Within DFT-PBEsol, the band of the antisymmetric Si-O stretch of O bonded to two Si (one mode per cell) at the reacting site after the step O-H* + SiMe3(NMe2) → O-SiMe3* + HNMe2 on OH/H-terminated Si(100)-(2×1) (one of each per dimer, all OH on the same side of the dimer row) (1.2 nm² surface cell) (remark: the product may have lower forms) is found to have a mean bond distance of the stretching bonds of 1.661 Å.